compound; space group; system; theory; remark; conduction band minimum below the vacuum level [eV]
CuPt-ordered In2AsSb; -; (11-20) slab, 4.4 Å film; vdW-DF-C09; -; 3.47
Sc2Sb2SeTe5; Cm; sheet, 2 layers; DFT-PBEsol; doubtful; 4.86
BiSbSeTe2; P2/m; sheet, 2 layers; PBE+D3(BJ); -; 4.47
Bi3SbTe6; Cm; sheet, 1 layer; r²SCAN+D4; -; 4.17
ThTe3; P2_1/m; sheet, 1 layer; r²SCAN+rVV10; -; 4.77
MoSSe; P-3m1; sheet, 5 layers; r²SCAN+D3(BJ); doubtful; 4.58
scheelite-type YVO4; -; (001) slab, 11.3 Å film; revPBE; -; 4.34
rhombohedral CrBr3; -; sheet, 1 layer; DFT (LDA); -; 4.95
MgGeN2; P3m1; (11-20) surface, 8.1 Å film; DFT-PBE; -; 4.23
MgAl2N2; R-3m; (11-20) slab, 7.6 Å film; DFT (LDA); -; 3.52
AlInO3; P6_3/mmc; (10-10) slab, 11.3 Å film; PBE0@PBE; -; 3.53
YAlO3; R-3c; (11-20) surface, 5.3 Å film; DFT-PBEsol; -; 2.34
B2NP; P3m1; (11-20) slab, 5.8 Å film; HSE06@PBE; -; 4.00
HfTiO4; Pmn21; (100) surface, 3.9 Å film; PBEsol+U; -; 2.98
SiGeN2O; P2_1; (100) slab, 19.3 Å film; DFT-PBE; -; 3.93
GaTe; R3m; sheet, 2 layers; PBE+D3(BJ); doubtful; 4.00